Computed values

potassium aluminate in Pna21 was studied in r²SCAN+rVV10, where its bulk elastic modulus equals 76 GPa.